With transition-state theory on RPBE with PBEsol's prefactor, we obtain for a single tin atom on the (100) face of molybdenum (remark: the same calculation in r2SCAN+rVV10 missed its lab check on barriers; the prefactor is assumed, and may be tenfold off) a rate per path of exchange with a surface atom (25 °C) of 2.2e-12 s⁻¹, a rate per path of exchange with a surface atom (100 °C) of 1.5e-07 s⁻¹, a rate per path of exchange with a surface atom (250 °C) of 0.050 s⁻¹ and a rate per path of exchange with a surface atom (400 °C) of 57 s⁻¹. Calculations on a single Mo adatom on Ta(110) with Mg in a quarter of its top layer with transition-state theory on RPBE with r2SCAN+rVV10's prefactor (remark: not checked against measurements; the adatom is metastable, as it's lower once it enters or rearranges the surface; the added element's arrangement is assumed; the prefactor is assumed, and may be tenfold off) yield a rate per path of exchange with a surface atom (25 °C) of 0.84 s⁻¹, a rate per path of exchange with a surface atom (100 °C) of 340 s⁻¹, a rate per path of exchange with a surface atom (250 °C) of 330000 s⁻¹ and a rate per path of exchange with a surface atom (400 °C) of 1.5e+07 s⁻¹. With transition-state theory on PBEsol, we obtain for one Ni adatom on pseudomorphic 2 ML Ni/Ru(0001) (remark: not checked against measurements; it's partly embedded in the top layer; the added element's arrangement is assumed; the prefactor is assumed, and may be tenfold off) a rate per path of exchange with a surface atom (25 °C) of 1.2e+11 s⁻¹ and a rate per path of exchange with a surface atom (100 °C) of 3.4e+11 s⁻¹. Calculations on a single iron atom on the (100) face of gold with transition-state theory on r2SCAN+rVV10 (remark: this method missed its lab check on barriers; the prefactor is assumed, and may be tenfold off) yield a rate per path of exchange with a surface atom (25 °C) of 2.6e+08 s⁻¹, a rate per path of exchange with a surface atom (100 °C) of 1.9e+09 s⁻¹, a rate per path of exchange with a surface atom (250 °C) of 1.9e+10 s⁻¹ and a rate per path of exchange with a surface atom (400 °C) of 6.9e+10 s⁻¹. With transition-state theory on r2SCAN+rVV10, we obtain for an individual molybdenum atom adsorbed on the (111) surface of aluminum under an equibiaxial compressive strain of 1.5% (remark: not checked against measurements; a lower site may have been missed; functionals disagree on its spin; the prefactor is assumed, and may be tenfold off) a rate per path of exchange with a surface atom (25 °C) of 3.9 s⁻¹, a rate per path of exchange with a surface atom (100 °C) of 970 s⁻¹, a rate per path of exchange with a surface atom (250 °C) of 530000 s⁻¹ and a rate per path of exchange with a surface atom (400 °C) of 1.7e+07 s⁻¹. With transition-state theory on r2SCAN+rVV10, we obtain for a single osmium atom on the (100) face of copper (remark: this method missed its lab check on barriers; the prefactor is assumed, and may be tenfold off) a rate per path of exchange with a surface atom (25 °C) of 50 s⁻¹, a rate per path of exchange with a surface atom (100 °C) of 7500 s⁻¹, a rate per path of exchange with a surface atom (250 °C) of 2.2e+06 s⁻¹ and a rate per path of exchange with a surface atom (400 °C) of 5.3e+07 s⁻¹.